First-principles data

the aqueous equilibrium [Au(C2H8NO)(OH)(H2O)2]³⁺ + C2H7NO ⇌ [Au(C2H7NO)2(H2O)]³⁺ + 2 H2O, ligand, in any protonation state: ethanolamine by PBE0-D3(BJ)/SMD//B3LYP-D4 with no outer waters (remark: the same calculation in ωB97M-V/SMD missed its lab check; the method's mean absolute error on like measurements is 10.0 log units; a structure keeps a stray imaginary mode) -> log10 of the binding constant at 25 °C 20.4
complex formation equilibrium [Fe(H₂O)₆]³⁺ + C₇H₄O₃²⁻ ⇄ [Fe(C₇H₄O₃)(H₂O)₄]⁺ + 2 H₂O in aqueous medium, ligand, in any protonation state: salicylate by r²SCAN-D4/SMD//B3LYP-D4 with no outer waters (remark: the same calculation in ωB97M-V/SMD missed its lab check; the method's mean absolute error on like measurements is 10.1 log units) -> log10 of the binding constant at 25 °C 42.4
formation of [Ga(H₂PO₄)₃(H₂O)₃] from [Ga(H₂PO₄)₂(H₂O)₄]⁺ and H₂PO₄⁻ in aqueous solution with loss of H₂O, ligand, in any protonation state: phosphate by PBE0-D3(BJ)/SMD//B3LYP-D4 with no outer waters (remark: the same calculation in ωB97M-V/SMD missed its lab check; the method's mean absolute error on like measurements is 10.0 log units; a structure keeps a stray imaginary mode) -> log10 of the binding constant at 25 °C 10.1
the aqueous equilibrium [Zn(H2PO4)2(H2O)3] + H2PO4⁻ ⇌ [Zn(H2PO4)3(H2O)3]⁻, ligand, in any protonation state: phosphate by LC-ωPBE-D3(BJ)/SMD//B3LYP-D4 with no outer waters (remark: the same calculation in ωB97M-V/SMD missed its lab check; the method's mean absolute error on like measurements is 10.4 log units) -> log10 of the binding constant at 25 °C 3.0
anation of [Rh(H₂O)₆]³⁺ by CH₂N₅⁻ in aqueous medium to yield [Rh(CH₃N₅)(OH)(H₂O)₄]²⁺ and H₂O, ligand, in any protonation state: 5-aminotetrazolate by ωB97M-V/SMD//B3LYP-D4 with 12 explicit outer waters plus a DLPNO-CCSD(T) correction found without them (remark: the same calculation in ωB97M-V/SMD missed its lab check; the method's mean absolute error on like measurements is 2.3 log units) -> log10 of the binding constant at 25 °C 12.5
I⁻ coordination to aqueous [RuI(H₂O)₅]²⁺ forming [RuI₂(H₂O)₄]⁺ and releasing H₂O by PBE0-D3(BJ)/SMD//B3LYP-D4 with no outer waters (remark: the same calculation in ωB97M-V/SMD missed its lab check; the method's mean absolute error on like measurements is 10.0 log units) -> log10 of the binding constant at 25 °C 9.8
ligand-exchange reaction [Ag(C₂H₈N₂)(H₂O)₂]⁺ + C₂H₈N₂ → [Ag(C₂H₈N₂)₂]⁺ + 2 H₂O in aqueous solution, ligand, in any protonation state: ethylenediamine by ωB97M-V/SMD//B3LYP-D4 with 12 explicit outer waters (remark: this method missed its lab check; the method's mean absolute error on like measurements is 2.5 log units; a structure keeps a stray imaginary mode) -> log10 of the binding constant at 25 °C 5.8, standard Gibbs energy of reaction at 25 °C -33.0 kJ/mol
the aqueous equilibrium [Rh(H2O)6]³⁺ + NO3⁻ ⇌ [Rh(NO3)(H2O)5]²⁺ + H2O, ligand, in any protonation state: nitrate by ωB97M-V/C-PCM//B3LYP-D4 with no outer waters (remark: the same calculation in ωB97M-V/SMD missed its lab check) -> log10 of the binding constant at 25 °C 12.2
[Cu(C₆H₄N₃)(H₂O)](aq) + C₆H₄N₃⁻(aq) ⇌ [Cu(C₆H₄N₃)₂]⁻(aq) + H₂O, ligand, in any protonation state: benzotriazole by ωB97M-V/SMD//B3LYP-D4 with 12 explicit outer waters (remark: this method missed its lab check; the method's mean absolute error on like measurements is 2.5 log units) -> log10 of the binding constant at 25 °C 7.1, standard Gibbs energy of reaction at 25 °C -40.2 kJ/mol
the aqueous equilibrium [Ba(H2O)9]²⁺ + NH3 ⇌ [Ba(NH3)(H2O)8]²⁺ + H2O by r²SCAN-D4/SMD//B3LYP-D4 with no outer waters (remark: the same calculation in ωB97M-V/SMD missed its lab check; the method's mean absolute error on like measurements is 10.1 log units) -> log10 of the binding constant at 25 °C -0.3
complex formation step NH₃ + [Rh(NH₃)₄(H₂O)₂]³⁺ ⇌ [Rh(NH₃)₅(H₂O)]³⁺ + H₂O in aqueous medium by PBE0-D3(BJ)/SMD//B3LYP-D4 with 12 explicit outer waters (remark: the same calculation in ωB97M-V/SMD missed its lab check; the method's mean absolute error on like measurements is 3.3 log units) -> log10 of the binding constant at 25 °C 9.2
the aqueous equilibrium [Ce(H2O)8]³⁺ + C4H4O4²⁻ ⇌ [Ce(C4H4O4)(H2O)8]⁺, ligand, in any protonation state: succinate by r²SCAN-D4/SMD//B3LYP-D4 with 12 explicit outer waters (remark: the same calculation in ωB97M-V/SMD missed its lab check; the method's mean absolute error on like measurements is 2.9 log units; Ce's f orbital was held fixed, which can move it by several kJ/mol) -> log10 of the binding constant at 25 °C 5.7
the aqueous equilibrium [VO(H2O)5]²⁺ + C2H3O2⁻ ⇌ [VO(C2H3O2)(H2O)4]⁺ + H2O, ligand, in any protonation state: acetate by PBE0-D3(BJ)/SMD//B3LYP-D4 with 12 explicit outer waters (remark: the same calculation in ωB97M-V/SMD missed its lab check; the method's mean absolute error on like measurements is 3.3 log units; a structure keeps a stray imaginary mode) -> log10 of the binding constant at 25 °C 5.6
the aqueous equilibrium [Co(H2O)6]²⁺ + C6H6NO6³⁻ ⇌ [Co(C6H6NO6)(H2O)2]⁻ + 4 H2O, ligand, in any protonation state: nitrilotriacetate by LC-ωPBE-D3(BJ)/SMD//B3LYP-D4 with no outer waters (remark: the same calculation in ωB97M-V/SMD missed its lab check; the method's mean absolute error on like measurements is 10.4 log units) -> log10 of the binding constant at 25 °C 33.6
the aqueous equilibrium [Ga(C6H4O2)2(H2O)]⁻ + C6H4O2²⁻ ⇌ [Ga(C6H4O2)3]³⁻ + H2O, ligand, in any protonation state: catecholate by PBE0-D3(BJ)/SMD//B3LYP-D4 with 12 explicit outer waters (remark: the same calculation in ωB97M-V/SMD missed its lab check; the method's mean absolute error on like measurements is 3.3 log units) -> log10 of the binding constant at 25 °C 9.7
ligand-exchange reaction [Cu(H₂O)₄]⁺ + C₁₀H₈N₂ → [Cu(C₁₀H₈N₂)(H₂O)₂]⁺ + 2 H₂O in aqueous solution, ligand, in any protonation state: 2,2′-bipyridine by r²SCAN-D4/SMD//B3LYP-D4 with 12 explicit outer waters (remark: the same calculation in ωB97M-V/SMD missed its lab check; the method's mean absolute error on like measurements is 2.9 log units) -> log10 of the binding constant at 25 °C 12.0
complex formation step C₂H₈N₂ + [Bi(C₂H₈N₂)(H₂O)₅]³⁺ ⇌ [Bi(C₂H₈N₂)₂(H₂O)₄]³⁺ + H₂O in aqueous medium, ligand, in any protonation state: ethylenediamine by r²SCAN-D4/SMD//B3LYP-D4 with no outer waters (remark: the same calculation in ωB97M-V/SMD missed its lab check; the method's mean absolute error on like measurements is 10.1 log units) -> log10 of the binding constant at 25 °C 10.1
ligand exchange [Ge(H₂O)₄]²⁺ + C₂H₃O₂⁻ ⇄ [Ge(C₂H₄O₂)(OH)(H₂O)]⁺ + 2 H₂O in aqueous medium, ligand, in any protonation state: acetate by DLPNO-CCSD(T)/CBS//B3LYP-D4 plus ωB97M-V/SMD solvation with no outer waters (remark: the same calculation in ωB97M-V/SMD missed its lab check; the method's mean absolute error on like measurements is 9.5 log units) -> log10 of the binding constant at 25 °C 18.7
aqueous equilibrium [Ce(H2O)9]⁴⁺ + NO3⁻ ⇌ [Ce(NO3)(H2O)8]³⁺ + H2O, ligand, in any protonation state: nitrate by PBE0-D3(BJ)/SMD//B3LYP-D4 with no outer waters (remark: the same calculation in ωB97M-V/SMD missed its lab check; the method's mean absolute error on like measurements is 10.0 log units) -> log10 of the binding constant at 25 °C 2.9
aqueous equilibrium [Ag(C₃H₂O₄)(H₂O)₂]⁻ + C₃H₂O₄²⁻ ⇌ [Ag(C₃H₂O₄)₂]³⁻ + 2 H₂O, ligand, in any protonation state: malonate by PBE0-D3(BJ)/SMD//B3LYP-D4 with no outer waters (remark: the same calculation in ωB97M-V/SMD missed its lab check; the method's mean absolute error on like measurements is 10.0 log units) -> log10 of the binding constant at 25 °C 3.8
the aqueous equilibrium [Ce(H2O)8]³⁺ + C2H6O7P2²⁻ ⇌ [Ce(C2H6O7P2)(H2O)6]⁺ + 2 H2O, ligand, in any protonation state: 1-hydroxyethane-1,1-diphosphonate by r²SCAN-D4/SMD//B3LYP-D4 with 12 explicit outer waters (remark: the same calculation in ωB97M-V/SMD missed its lab check; the method's mean absolute error on like measurements is 2.9 log units; Ce's f orbital was held fixed, which can move it by several kJ/mol) -> log10 of the binding constant at 25 °C 9.9
formation of [Fe(C₆H₁₂NO₄)(H₂O)₂]²⁺ and 4 H₂O from [Fe(H₂O)₆]³⁺ and C₆H₁₂NO₄⁻ in aqueous solution, ligand, in any protonation state: bicinate by r²SCAN-D4/SMD//B3LYP-D4 with 12 explicit outer waters (remark: the same calculation in ωB97M-V/SMD missed its lab check; the method's mean absolute error on like measurements is 2.9 log units) -> log10 of the binding constant at 25 °C 13.5
anation of [Mn(H₂O)₆]³⁺ by NO₃⁻ in aqueous medium to yield [Mn(NO₃)(H₂O)₅]²⁺ and H₂O, ligand, in any protonation state: nitrate by PBE0-D3(BJ)/SMD//B3LYP-D4 with 12 explicit outer waters (remark: the same calculation in ωB97M-V/SMD missed its lab check; the method's mean absolute error on like measurements is 3.3 log units) -> log10 of the binding constant at 25 °C 0.3
C₂H₄NO₂⁻ binding to [Fe(C₂H₄NO₂)₂(H₂O)₂]⁺ in water to give [Fe(C₂H₄NO₂)₃] with release of 2 H₂O, ligand, in any protonation state: glycinate by ωB97M-V/SMD//B3LYP-D4 with 12 explicit outer waters (remark: this method missed its lab check; the method's mean absolute error on like measurements is 2.5 log units) -> log10 of the binding constant at 25 °C 5.6, standard Gibbs energy of reaction at 25 °C -32.2 kJ/mol
[Co(C₂H₈N₂)₂(H₂O)₂]²⁺ + C₂H₈N₂ = [Co(C₂H₈N₂)₃]²⁺ + 2 H₂O (aqueous), ligand, in any protonation state: ethylenediamine by ωB97M-V/SMD//B3LYP-D4 with no outer waters (remark: this method missed its lab check; the method's mean absolute error on like measurements is 9.3 log units) -> log10 of the binding constant at 25 °C 8.4, standard Gibbs energy of reaction at 25 °C -47.7 kJ/mol
[Cd(C₂H₇NO)(H₂O)₄]²⁺ + C₂H₇NO = [Cd(C₂H₇NO)₂(H₂O)₂]²⁺ + 2 H₂O (aqueous), ligand, in any protonation state: ethanolamine by ωB97M-V/C-PCM//B3LYP-D4 with no outer waters (remark: the same calculation in ωB97M-V/SMD missed its lab check) -> log10 of the binding constant at 25 °C 7.0
formation of [Ga(C₉H₆NO)(H₂O)₄]²⁺ and 2 H₂O from [Ga(H₂O)₆]³⁺ and C₉H₆NO⁻ in aqueous solution, ligand, in any protonation state: 8-hydroxyquinolinate by ωB97M-V/C-PCM//B3LYP-D4 with no outer waters (remark: the same calculation in ωB97M-V/SMD missed its lab check) -> log10 of the binding constant at 25 °C 37.5
the aqueous equilibrium [Fe(C2O4)(H2O)4] + C2O4²⁻ ⇌ [Fe(C2O4)2(H2O)2]²⁻ + 2 H2O, ligand, in any protonation state: oxalate by ωB97M-V/SMD//B3LYP-D4 with no outer waters (remark: this method missed its lab check; the method's mean absolute error on like measurements is 9.3 log units) -> log10 of the binding constant at 25 °C 10.3, standard Gibbs energy of reaction at 25 °C -58.6 kJ/mol
formation of [Ce(C₅HF₆O₂)(H₂O)₆]²⁺ and 2 H₂O from [Ce(H₂O)₈]³⁺ and C₅HF₆O₂⁻ in aqueous solution, ligand, in any protonation state: hexafluoroacetylacetonate by r²SCAN-D4/SMD//B3LYP-D4 with no outer waters (remark: the same calculation in ωB97M-V/SMD missed its lab check; the method's mean absolute error on like measurements is 10.1 log units; Ce's f orbital was held fixed, which can move it by several kJ/mol) -> log10 of the binding constant at 25 °C 6.8
ligand-exchange reaction [Ag(C₃H₄N₂)(H₂O)₃]⁺ + C₃H₄N₂ → [Ag(C₃H₄N₂)₂]⁺ + 3 H₂O in aqueous solution, ligand, in any protonation state: pyrazole by ωB97M-V/SMD//B3LYP-D4 with no outer waters (remark: this method missed its lab check; the method's mean absolute error on like measurements is 9.3 log units) -> log10 of the binding constant at 25 °C 5.6, standard Gibbs energy of reaction at 25 °C -32.2 kJ/mol
complex formation equilibrium [Fe(H₂O)₆]³⁺ + C₈H₄O₄²⁻ ⇄ [Fe(C₈H₄O₄)(H₂O)₄]⁺ + 2 H₂O in aqueous medium, ligand, in any protonation state: phthalate by ωB97M-V/SMD//B3LYP-D4 with 12 explicit outer waters (remark: this method missed its lab check; the method's mean absolute error on like measurements is 2.5 log units) -> log10 of the binding constant at 25 °C 7.6, standard Gibbs energy of reaction at 25 °C -43.4 kJ/mol
formation of [Ce(C₆H₅O₃)(H₂O)₆]²⁺ and 2 H₂O from [Ce(H₂O)₈]³⁺ and C₆H₅O₃⁻ in aqueous solution, ligand, in any protonation state: maltolate by PBE0-D3(BJ)/SMD//B3LYP-D4 with no outer waters (remark: the same calculation in ωB97M-V/SMD missed its lab check; the method's mean absolute error on like measurements is 10.0 log units) -> log10 of the binding constant at 25 °C 15.1